DFT results

According to r2SCANh, Re4Os2Ir (#63) has a computed energy gap of 0.0 eV.
At the Boltzmann equation in r2SCAN+rVV10 level, Rb2HgZn2GeTe6 (#15) (temperature: 300) shows an average lattice thermal conductivity at 300 K from the Boltzmann transport equation with r2SCAN of 0.29 W/(m·K), a smallest eigenvalue of the κL tensor at 300 K (r2SCAN-BTE) of 0.21 W/(m·K), a lattice thermal conductivity anisotropy ratio κ_max/κ_min at 300 K (BTE, r2SCAN) of 1.57, a mean phonon Γ/ω (r2SCAN+vdW, 300 K) of 5.4 % and a relative coherence contribution to the lattice thermal conductivity at 300 K (dispersion-corrected r2SCAN) of 53 %.